According to r²SCAN with HSE06 band edges, F on O's site in Sr6Y2Al4O15 [C2] (site 4c at 0.07 0.61 0.69, in the growth that favours it most) (remark: further charges may be stable) has a formation energy at the VBM for charge state +1 of -3.77 eV and a formation energy at the VBM for charge state -1 of 6.42 eV.
At the r²SCAN with HSE06 band edges level, a Ga<sub>S</sub> center in AuGaS<sub>2</sub> [Cc, No. 9] (Wyckoff position 4a (0.17, 0.38, 0.18)) (remark: further charges may be stable) shows an ε(1+/0) − E<sub>v</sub> of 0.74 eV, an E<sub>c</sub> − ε(1+/0) of 1.41 eV, an ε(0/1-) − E<sub>v</sub> of 0.97 eV, an E<sub>c</sub> − ε(0/1-) of 1.18 eV, an ε(1-/2-) − E<sub>v</sub> of 1.93 eV and an E<sub>c</sub> − ε(1-/2-) of 0.22 eV.
According to RPA+ on HSE06's orbitals, P-vacancy-assisted migration of P-site As in zincblende InP (1- charge state) (remark: The program warned of gap_may_close; this method missed its lab check) has an E<sub>mig</sub> for diffusion in three dimensions of 2.11 eV.
At the DFT-r2SCAN level, a (100) slab of Y<sub>3</sub>ZnN [Pm-3m, No. 221] (top layer YZn, then Y<sub>2</sub>N) shows a vacuum work function of 2.5 eV.
According to r²SCAN+rVV10 with HSE06 band edges, a Sb<sub>Ge</sub> center in GeSb<sub>2</sub>Te<sub>4</sub> [R3m, No. 160] (growth conditions most conducive to defect formation) has a formation energy at the VBM for charge state +1 of 0.10 eV and a formation energy at the VBM for charge state 0 of 0.51 eV.
At the DFT-r2SCAN level, the (110) surface of Rh2CuGe [Fm-3m] (ending in Rh2CuGe over Rh2CuGe) shows a shift of the outer Rh atoms toward the vacuum, relative to the slab midplane of -0.10 Å, a shift of the outer Cu atoms toward the vacuum, relative to the slab midplane of 0.15 Å and a shift of the outer Ge atoms toward the vacuum, relative to the slab midplane of -0.02 Å.
At the DFT-r2SCAN level, a (0001) slab of Sc<sub>6</sub>FeSb<sub>2</sub> [P-62m, No. 189] (top layer Sc<sub>3</sub>Sb<sub>2</sub>, then Sc<sub>3</sub>Fe) shows a vacuum work function of 3.5 eV.
According to DFT-r2SCAN, a (011) slab of Ca<sub>2</sub>NiSn<sub>6</sub> [Amm2, No. 38] (top layer Sn, then Sn and Ni and, on the other side, top layer Sn, then Ca and Sn) has a mean E<sub>surf</sub> of 0.68 J m⁻² and a mean tensile surface stress averaged over in-plane directions of 1.0 N/m.
At the r²SCAN with HSE06 band edges level, a H<sub>i</sub> center in Na<sub>3</sub>BP<sub>2</sub> [P2<sub>1</sub>/c, No. 14] shows an ε(1+/1-) − E<sub>v</sub> of 0.98 eV and an E<sub>c</sub> − ε(1+/1-) of 1.63 eV.
At the DFT-r2SCAN level, a (011) slab of TiFe<sub>6</sub>Al<sub>6</sub> [Immm, No. 71] (top layer half a plane of Fe, then 2 Al) shows a surface energy per unit area of 2.2 J m⁻².
At the DFT-HSE06 level, a (0001) slab of glaserite-type Cs<sub>1.5</sub>Na<sub>0.5</sub>MoO<sub>4</sub> (top layer half a plane of Cs, then O, from the bulk band edges) shows a CBM depth below vacuum of 1.4 eV.
At the r²SCAN with HSE06 band edges level, S vacancy in Cu2In2SeS3 [C2] (site 4c at 0.25 0.74 0.72, in the growth that favours it most) shows a formation energy at the VBM for charge state 0 of 1.08 eV and a formation energy at the VBM for charge state -1 of 2.83 eV.